Simulation summary

Ti4V3MoN4 (No. 25), +3% biaxial strain in (010), no Poisson relaxation by DFT-PBEsol -> DOS within ~0.4 eV of EF 0.748 states/eV per atom, strain energy 31.85 meV atom⁻¹, average in-plane stress (σxx + σyy)/2 (tensile > 0) 13.58 GPa
ThMn2 (No. 194), alternating spin-up and spin-down (11-20) planes by AM05 -> DOS within ~0.4 eV of EF 1.542 states/eV per atom, spin polarization ratio near the Fermi energy 1.73 %, largest atomic spin magnetic moment 1.874 μ_B
Sb4Ga2PNAs4 (No. 21) by DFT (LDA) -> DOS within ~0.4 eV of EF 0.445 states/eV per atom
PdSe2 (Pa-3), +0.75% biaxial strain in the (110) plane by TPSS -> DOS within ~0.4 eV of EF 0.587 states/eV per atom
NbW2MoS5Te3 (No. 6), (001) in-plane biaxial strain of -1% by DFT (LDA) -> DOS within ~0.4 eV of EF 0.386 states/eV per atom, strain energy 2.358 meV atom⁻¹, average in-plane stress (σxx + σyy)/2 (tensile > 0) -1.988 GPa
MnCoNi2 (No. 47), +1% [100] uniaxial strain by DFT-PBEsol -> DOS within ~0.4 eV of EF 1.268 states/eV per atom, largest atomic spin magnetic moment 2.771 μ_B, strain energy 0.902 meV atom⁻¹, uniaxial stress (tension positive) 2.738 GPa
WTa3SSe7 (No. 156) by LDA+SOC -> DOS within ~0.4 eV of EF 0.520 states/eV per atom
ordered W0.5Mo0.5S2 (No. 6), (001) in-plane biaxial strain of -2.4% by PBE+D3(BJ) -> DOS within ~0.4 eV of EF 0.292 states/eV per atom, strain energy 15.45 meV atom⁻¹, average in-plane stress (σxx + σyy)/2 (tensile > 0) -5.755 GPa